Calculated properties

| Compound | Space group | Functional | Theoretical band gap [eV] |
|---|---|---|---|
| BCuNi2 | C2/m, #12 | r2SCAN | 0.00 |